Computed values

H-covered Si(001)-2×1 with rebonded SB steps, reaction SnH4(g) + H* → SnH3* + H2(g) (exchange with a surface group; the two bonds swap partners) at a surface Si atom that is rebonded to a step, 4.73 nm² cell
functional: r²SCAN+rVV10
remark: not checked against measurements
adsorption energy of the reactant before it reacts (negative values mean binding): -0.25 eV
energy change on going from the separated reactants to the separated products: -0.47 eV
E_rxn with the gaseous product still adsorbed, relative to the separated reactants: -0.48 eV
ΔE_des of the gaseous product: 0.01 eV

amorphous SiO2 with a surface Si-CH3 density of 4.1 nm⁻², etch step (*O)3Si(CH3) + HF(g) → (*O)3SiF + CH4(g) (HF replacing CH3), four-coordinate Si site, Si-O = 1.61/1.64/1.66 Å and Si-C = 1.84 Å in the initial state, 1.84 Å bond dissociates, 1.45 nm² periodic cell
functional: r²SCAN+rVV10
remark: not checked against measurements; one patch of a glass that a learned potential made; one site of one small amorphous model
ΔE_ads prior to reaction (< 0 when bound): -0.44 eV

Si(001)-2×1 with H termination, reaction GeCl2(g) + H* → GeHCl2* (insertion in a surface bond) at a surface Ge atom next to Si, calculated in a cell of 2.36 square nanometers
functional: r²SCAN+rVV10
remark: not checked against measurements
ΔE_ads of the pre-reaction complex (negative when bound): -0.67 eV
final-state energy referenced to the separated reactants: -1.14 eV

otherwise H-covered Ge(110), reaction SiH2I2(g) → SiH2I* + I* (dissociative adsorption) at two bonded surface atoms (bare Ge and bare Ge), 1.36 nm² cell
functional: rev-vdW-DF2//r²SCAN+rVV10
remark: not checked against measurements
adsorption energy of the reactant before it reacts (negative values mean binding): -0.48 eV
product energy referenced to the separated reactants: -1.71 eV

clean m-HfO2(-111), etch step CCl4(g) → CCl3 (near the surface, with no covalent bond to it) + Cl (on 1 Hf), where the CCl3 is held as a cation (CCl4 breaking its C-Cl bond), simulation cell with a 1.31 nm² cross-section parallel to the surface
functional: RPBE//r²SCAN+rVV10
remark: not checked against measurements
ΔE_ads before reaction (negative if bound): 0.38 eV
energy of reaction, separated reactants to product: 1.40 eV

otherwise H-terminated 4H-SiC(000-1), reaction H(g) + SiH3* → SiH2* + H2(g) (abstraction by a radical) at a surface C atom, H adsorbed on a neighboring C atom, simulation cell of 0.98 nm²
functional: HSE06-D3(BJ)//r²SCAN+rVV10 with a CCSD(T) cluster correction
remark: not checked against measurements
ΔE_ads of the pre-reaction complex (negative when bound): -0.03 eV
final-state energy with the by-product desorbed, referenced to the isolated reactants: -0.61 eV
net energy change for adsorption plus surface reaction, starting from separated reactants and excluding product desorption: -0.67 eV
energy required to desorb the gaseous product: 0.06 eV

(0001) face of beta-Si3N4 carrying 6.0 OH and 6.0 NH groups per square nanometer, etch step (*N)2(*NH)Si(OH) + H2O(g) → (*N)2Si(OH)2···*NH2 (H2O adding across the Si-N back bond (to *NH)), computational cell spanning 1.50 nm² in the surface plane
functional: rev-vdW-DF2//r²SCAN+rVV10
remark: not checked against measurements; the surface is metastable, as it has a lower form
ΔE_ads prior to reaction (< 0 when bound): -0.58 eV
relative energy of the product (separated reactants = 0): 0.91 eV